Simulation summary

The boron-boron pair (BC–BC) in β-silicon carbide (3C polytype, charge +1, spin 1/2, about Cs symmetry, nucleus: Si with 3 C at 1.86 to 1.90 Å and 1 B at 2.14 Å, 2.14 Å from the atom with the most spin, mean of 2 alike) was studied in PBEsol on HSE06 geometries (remark: probably depends on the cell's size), where its spin-up minus spin-down electron count in the atom's Voronoi cell equals 0.017 electrons.